| Compound | Symmetry | Functional | Remark | Formation energy [eV per atom] |
|---|---|---|---|---|
| NiRh5 | #65 | r2SCAN+rVV10 | - | 0.05 |
| Se4SnTa2 | #12 | HSE06 | doubtful: it includes the strain energy of another functional's geometry | -0.73 |
| As2Cu6La | #123 | optB88-vdW | doubtful: it includes the strain energy of another functional's geometry | -0.29 |
| ZrAgF6 | Fm-3m | rSCAN | doubtful: it includes the strain energy of another functional's geometry | -2.95 |
| CoCr2Ge | #216 | RPA@PBEsol | doubtful: it includes the strain energy of another functional's geometry | 0.01 |
| TaNbWMo | Imm2 | LAK | doubtful: it includes the strain energy of another functional's geometry | -0.06 |
| SeSn2Te3Zn2 | #8 | PET-MAD-S 1.6 (machine-learned potential) | - | -0.32 |
| C6Cl4S4 | #14 | PET-MAD-S 1.6+D3(BJ) (machine-learned potential) | - | 0.09 |
| Fe3Se3S | R-3m | HSE06 | doubtful | -0.43 |
| Co2NiSi5Ti | #156 | MACE-MPA-0 (machine-learned potential) | - | -0.49 |
| LuGaO3 | P63/mmc | SevenNet-l3i5 (machine-learned potential) | - | -2.78 |
| Cs2Na2HfTe4 | C222 | AM05 | - | -1.03 |
| MoS4Se4V3 | #156 | r2SCAN+rVV10 | doubtful | -0.88 |
| Al5CoTaTi3 | #99 | PBEsol | - | -0.42 |
| CoHf4P | #124 | r2SCAN | - | -0.62 |
| Ta4Ir5Sb5 | I-4 | HSE06 | - | -0.71 |
| PtSe3TaTe | #8 | HSE06+D3(BJ) | doubtful: it includes the strain energy of another functional's geometry | -0.49 |
| Pd3W | #221 | RPA@PBEsol | doubtful: it includes the strain energy of another functional's geometry | 0.15 |
| MnNbS4 | #10 | SevenNet-0 (machine-learned potential) | doubtful: it includes the strain energy of another functional's geometry | -0.69 |
| Ca2GaInN2 | #99 | SG4 | - | -0.63 |
| CoLaZn6 | #123 | PET-OMat-S (machine-learned potential) | not the ground state | -0.13 |
| CrN5Nb3Zr | #44 | PBEsol | - | -1.22 |
| C6FeP6Pb2 | #147 | rVV10 | - | 0.91 |
| PtSe2TaTe2 | #164 | r2SCAN+rVV10 | - | -0.41 |
| FeMnNiPt | #47 | PET-OMat-S (machine-learned potential) | - | -0.17 |
| AlWZr2 | #123 | PET-MAD-S 1.6 (machine-learned potential) | - | -0.17 |
| NbMoTe4 | P-3m1 | rev-vdW-DF2 | - | -0.34 |
| CaPb2Te3 | C2/m | SG4 | doubtful: it includes the strain energy of another functional's geometry | -0.74 |
| K2BaIrO4 | I-4m2 | optB88-vdW | doubtful: it includes the strain energy of another functional's geometry | -1.92 |
| KHCO3 | #2 | r2SCAN | - | -1.65 |
| CsI6Ta | #12 | r2SCAN+rVV10 | doubtful: it includes the strain energy of another functional's geometry | -1.10 |
| Sr2Fe3O5 | Immm | PBEsol | - | -1.77 |